Simulation summary

When the first-TS structure for aqueous H₂O₂ etching of the Zr-O bond in Zr(OH)F₂-OZr(OH)₃, modelling ZrO₂, with the O-O bond of H₂O₂ intact (3 further explicit waters, etchant at 1 mol/L, a path on which the metal first binds the new group; at this point: Zr-O forms) is calculated with ωB97M-V/SMD//B3LYP-D4, the Zr–O(leaving group) Wiberg bond index is 0.94, the IAO-derived charge of the zirconium center is 1.85 e, the charge of the departing O atom in the intrinsic atomic orbital basis is -0.82 e and the WBI(Zr–O, forming) is 0.09.
When the first intermediate in the aqueous cleavage of the Zr-O bond of Zr(OH)3-OZr(OH)3 (a cluster model of ZrO2) by HF with H3O⁺ (3 further explicit waters, etchant at 1 mol/L, its parts already together, a path on which the metal first binds the new group; at this point: with the bond whole and a new group other than water on the metal) is calculated with ωB97M-V/SMD//B3LYP-D4, the Zr–O(leaving group) Wiberg bond index is 0.90, the IAO-derived charge of the zirconium center is 1.76 e, the charge of the departing O atom in the intrinsic atomic orbital basis is -0.79 e and the Wiberg index of the Zr–F bond just formed is 0.65.
When the third transition state in the aqueous cleavage of the Zr-O bond of Zr(OH)3-OZr(OH)3 (a cluster model of ZrO2) by H2PO4⁻ (3 further explicit waters, etchant at 1 mol/L, a path on which the metal first binds the new group; at this point: Zr-O breaks) is calculated with ωB97M-V/SMD//B3LYP-D4, the Zr–O(leaving group) Wiberg bond index is 0.07, the IAO-derived charge of the zirconium center is 1.79 e and the charge of the departing O atom in the intrinsic atomic orbital basis is -0.73 e.
We ran ωB97M-V/SMD//B3LYP-D4 on the fifth transition state in the aqueous cleavage of the Zr-O bond of Zr(OH)2F-OZr(OH)3 (a cluster model of ZrO2) by H2O2 (keeping its O-O bond) (3 further explicit waters, etchant at 1 mol/L, a path on which the metal first binds the new group; at this point: Zr-O breaks) and found that its Zr–O(leaving group) Wiberg bond index is 0.05, its IAO-derived charge of the zirconium center is 1.78 e and its charge of the departing O atom in the intrinsic atomic orbital basis is -0.82 e.
We ran ωB97M-V/SMD//B3LYP-D4 on the first transition state in the aqueous cleavage of the Zr-O bond of Zr(OH)3-OZr(OH)3 (a cluster model of ZrO2) by F⁻ (4 further explicit waters, etchant at 1 mol/L, a path on which the metal first binds the new group; at this point: Zr-F forms) and found that its Zr–O(leaving group) Wiberg bond index is 0.49, its IAO-derived charge of the zirconium center is 1.72 e, its charge of the departing O atom in the intrinsic atomic orbital basis is -0.83 e and its WBI(Zr–F, forming) is 0.10.